According to r²SCAN+rVV10, Ca5N5U (space group C2/m) has a calculated density of 4.78 g/cc, a signed distance to the hull of all other phases (positive above) of 15 meV/atom and a cohesive energy Ec of 5.11 eV atom⁻¹.
At the r²SCAN level, GeNiPt2 (space group Immm) (no spin) shows a calculated density of 15.57 g/cc, a cohesive energy Ec of 5.19 eV atom⁻¹ and a D(EF) of 0.495 per eV per atom.
According to r²SCAN, Ge2LaMgNi2 (space group P-3m1) has a signed distance to the hull of all other phases (positive above) of 16 meV/atom.
According to r²SCAN+rVV10, the (101) Cu16Ge7Mg8RhTe32 surface (space group I-42m) has a surface formation energy of 0.54 J m-2.